Crystal & Case & Theory & e²qQ/h for ¹¹B [MHz] & Voronoi spin population of the atom [electrons] \\
\hline
c-boron nitride & (Si_B–v_B) defect complex, charge +1, spin 3/2, about Cs symmetry, nucleus: B with 4 N at 1.52 to 1.57 Å, 4.13 Å from the atom with the most spin, mean of 2 alike & r²SCAN on HSE06 geometries & 0.45 & -0.007 \\